Calculated properties

- gas-phase reaction SiCl3(CH2CH2CH3) + cyclo[CH2SiH2CH2SiH2] → SiCl2(CH2CH2CH3)(CH2SiH2CH2SiH2Cl), second reactant: a molecular model of a carbosilane ring of two Si; surface modeled: a low-k organosilicate: ωB97M-V//ωB97X-D3(BJ) Eckart tunnelling factor κ at 100 °C for the highest TS 1, Eckart tunnelling factor κ at 200 °C for the highest TS 1, Eckart tunnelling factor κ at 300 °C for the highest TS 1, Eckart tunnelling factor κ at 400 °C for the highest TS 1
- gas-phase oxidative addition Ru(chd)(CO)2 + H2O → RuH(chd)(OH)(CO)2, chd: 1,3-cyclohexadiene: ωB97M-V//ωB97X-D3(BJ) Eckart tunnelling factor κ at 100 °C for the highest TS 2.3, Eckart tunnelling factor κ at 200 °C for the highest TS 1.7, Eckart tunnelling factor κ at 300 °C for the highest TS 1.4, Eckart tunnelling factor κ at 400 °C for the highest TS 1.3
- gas-phase reaction of Ru(CH2CHCHCH2)(CO)2 with Si2H6 giving the oxidative-addition product Ru(CH2CHCHCH2)(SiH3)2(CO)2: ωB97M-V//ωB97X-D3(BJ) Eckart tunnelling factor κ at 100 °C for the highest TS 1, Eckart tunnelling factor κ at 200 °C for the highest TS 1, Eckart tunnelling factor κ at 300 °C for the highest TS 1, Eckart tunnelling factor κ at 400 °C for the highest TS 1
- addition channel of the gas-phase MoO2Br2 + HI reaction leading to MoO(OH)Br2I: ωB97M-V//ωB97X-D3(BJ) Eckart tunnelling factor κ at 100 °C for the highest TS 2.3, Eckart tunnelling factor κ at 200 °C for the highest TS 1.7, Eckart tunnelling factor κ at 300 °C for the highest TS 1.4, Eckart tunnelling factor κ at 400 °C for the highest TS 1.3
- gas-phase formation of SiHI2CH3 and AlH(CH3)2 from SiH2I2 and Al(CH3)3 via ligand exchange: ωB97M-V//ωB97X-D3(BJ) Eckart tunnelling factor κ at 100 °C for the highest TS 1, Eckart tunnelling factor κ at 200 °C for the highest TS 1, Eckart tunnelling factor κ at 300 °C for the highest TS 1, Eckart tunnelling factor κ at 400 °C for the highest TS 1
- homogeneous gas reaction SiBr4 + SiH3 → SiBr3 + SiH3Br (abstraction route): ωB97M-V//ωB97X-D3(BJ) Eckart tunnelling factor κ at 100 °C for the highest TS 1, Eckart tunnelling factor κ at 200 °C for the highest TS 1, Eckart tunnelling factor κ at 300 °C for the highest TS 1, Eckart tunnelling factor κ at 400 °C for the highest TS 1
- gas-phase reaction Ru(dmbd)(CO)2 + SiH3NHSiH3 → RuH(N(SiH3)2)(dmbd)(CO)2, second reactant: a molecular model of an imide bridge; surface modeled: silicon nitride; dmbd: 2,3-dimethylbutadiene: ωB97M-V//ωB97X-D3(BJ) Eckart tunnelling factor κ at 100 °C for the highest TS 2.4, Eckart tunnelling factor κ at 200 °C for the highest TS 1.7, Eckart tunnelling factor κ at 300 °C for the highest TS 1.4, Eckart tunnelling factor κ at 400 °C for the highest TS 1.3
- the gas-phase ligand exchange Ir(acac)(CO)2 + SiH(CH3)3 → IrH(CO)2 + Si(CH3)3(OC(CH3)(CHC(CH3)(O))), acac: acetylacetonate: ωB97M-V//ωB97X-D3(BJ) Eckart tunnelling factor κ at 100 °C for the highest TS 1, Eckart tunnelling factor κ at 200 °C for the highest TS 1, Eckart tunnelling factor κ at 300 °C for the highest TS 1, Eckart tunnelling factor κ at 400 °C for the highest TS 1
- Cl + SiHCl3 → HCl + SiCl3 (abstraction, gas phase): ωB97M-V//ωB97X-D3(BJ) Eckart tunnelling factor κ at 100 °C for the highest TS 1, Eckart tunnelling factor κ at 200 °C for the highest TS 1, Eckart tunnelling factor κ at 300 °C for the highest TS 1, Eckart tunnelling factor κ at 400 °C for the highest TS 1
- gas-phase reaction MoOF4 + Si(OH)(CH3)(OSiH3)2 → MoO(OSi(CH3)(OSiH3)2)F3 + HF, second reactant: a molecular model of a silanol beside a methyl; surface modeled: a low-k organosilicate: ωB97M-V//ωB97X-D3(BJ) (ωB97X-V for some structures) Eckart tunnelling factor κ at 100 °C for the highest TS 1, Eckart tunnelling factor κ at 200 °C for the highest TS 1, Eckart tunnelling factor κ at 300 °C for the highest TS 0.99, Eckart tunnelling factor κ at 400 °C for the highest TS 0.98
- gas-phase formation of SiH2ICH3 and Al(CH3)2I from SiH2I2 and Al(CH3)3 via ligand exchange: ωB97M-V//ωB97X-D3(BJ) Eckart tunnelling factor κ at 100 °C for the highest TS 1, Eckart tunnelling factor κ at 200 °C for the highest TS 1, Eckart tunnelling factor κ at 300 °C for the highest TS 1, Eckart tunnelling factor κ at 400 °C for the highest TS 1
- gas-phase ligand exchange MoH2Cp2 + SiH2Cl2 → MoHCp2Cl + SiH3Cl: ωB97M-V//ωB97X-D3(BJ) Eckart tunnelling factor κ at 100 °C for the highest TS 1, Eckart tunnelling factor κ at 200 °C for the highest TS 1, Eckart tunnelling factor κ at 300 °C for the highest TS 1, Eckart tunnelling factor κ at 400 °C for the highest TS 1